formula, case, functional, remark, result
gaseous SeOF4, name: tetrafluorooxoselenium, ωB97X-D3(BJ), -, ZPVE 0.395 eV; min. harmonic vib. freq. 125 cm⁻¹; highest vibrational frequency in the harmonic approximation 1081 cm⁻¹
gaseous Rh(MeCp)(cod)⁺, "doublet, cation of: (1,5-cyclooctadiene)(methylcyclopentadienyl)rhodium", ωB97X-D3(BJ), -, ZPVE 8.126 eV
gaseous Ru(allyl)I(CO)⁻, "doublet, anion of: (allyl)(carbonyl)iodoruthenium", ωB97X-D3(BJ), -, ZPVE 2.149 eV
gaseous InMeBr2, name: dibromo(methyl)indium, ωB97X-D3(BJ), -, ZPVE 1.022 eV; min. harmonic vib. freq. 40 cm⁻¹; highest vibrational frequency in the harmonic approximation 3192 cm⁻¹
gaseous In(NH2)3⁺, "doublet, cation of: triamidoindium", ωB97X-D3(BJ), -, ZPVE 2.007 eV
gaseous VOCl, name: chlorooxovanadium, ωB97X-D3(BJ), -, ZPVE 0.099 eV
gaseous CoF⁻, "quartet, anion of: cobalt monofluoride", ωB97X-D3(BJ), -, ZPVE 0.031 eV; vibrational wavenumber in the harmonic approximation 500 cm⁻¹
gaseous Be(OH)⁻, "singlet, anion of: hydroxoberyllium", ωB97X-D3(BJ), -, ZPVE 0.340 eV
gaseous GaMe2(OiPr), name: isopropoxodimethylgallium, ωB97X-D3(BJ), -, ZPVE 4.641 eV
gaseous In(NHMe), name: (methylamido)indium, ωB97X-D3(BJ), -, ZPVE 1.429 eV; min. harmonic vib. freq. 146 cm⁻¹; highest vibrational frequency in the harmonic approximation 3587 cm⁻¹
gaseous SnCl2I⁺, "singlet, cation of: dichloroiodotin", ωB97X-D3(BJ), -, ZPVE 0.089 eV
gaseous Fe(CO)3(NCMe), name: (acetonitrile)tricarbonyliron, ωB97X-D3(BJ), -, ZPVE 1.931 eV
gaseous SnMe3F⁺, "doublet, cation of: fluorotrimethyltin", ωB97X-D3(BJ), -, ZPVE 2.946 eV
gaseous PCl3⁻, "doublet, anion of: phosphorus trichloride", ωB97X-D3(BJ), -, ZPVE 0.082 eV
gaseous HfF2(NH3), name: amminedifluorohafnium, ωB97X-D3(BJ), -, ZPVE 1.118 eV; min. harmonic vib. freq. 77 cm⁻¹; highest vibrational frequency in the harmonic approximation 3602 cm⁻¹
gaseous ScCp2⁻, "triplet, anion of: bis(cyclopentadienyl)scandium", ωB97X-D3(BJ), a ground state's spin is unsure; more diffuse functions might bind the anion more; the ion is at best metastable, ZPVE 4.547 eV
gaseous OsI⁻, "quintet, anion of: osmium monoiodide", ωB97X-D3(BJ), -, ZPVE 0.009 eV; vibrational wavenumber in the harmonic approximation 151 cm⁻¹
gaseous SiF2(NH2)2, name: diaminodifluorosilane, ωB97X-D3(BJ), -, ZPVE 1.621 eV
gaseous CF2ICF2I⁺, "doublet, rearranged, cation of: tetrafluoro-1,2-diiodoethane", ωB97X-D3(BJ), -, ZPVE 0.653 eV; min. harmonic vib. freq. 62 cm⁻¹; highest vibrational frequency in the harmonic approximation 1316 cm⁻¹
gaseous RuF2Cl2⁺, "doublet, cation of: dichlorodifluororuthenium", ωB97X-D3(BJ), -, ZPVE 0.206 eV; min. harmonic vib. freq. 125 cm⁻¹; highest vibrational frequency in the harmonic approximation 810 cm⁻¹
gaseous CuF(OH)⁺, "triplet, cation of: fluoro(hydroxo)copper", ωB97X-D3(BJ), a ground state's spin is unsure, ZPVE 0.351 eV
gaseous TiCl4(AsH3)⁻, "doublet, anion of: (arsine)tetrachlorotitanium", ωB97X-D3(BJ), -, ZPVE 0.801 eV
gaseous InMe2(OCH2CF3)⁺, "doublet, cation of: dimethyl(2,2,2-trifluoroethoxo)indium", ωB97X-D3(BJ), -, ZPVE 3.188 eV
gaseous TeMe(SH), name: methyl(sulfanyl)tellurium, ωB97X-D3(BJ), -, ZPVE 1.271 eV; min. harmonic vib. freq. 116 cm⁻¹; highest vibrational frequency in the harmonic approximation 3205 cm⁻¹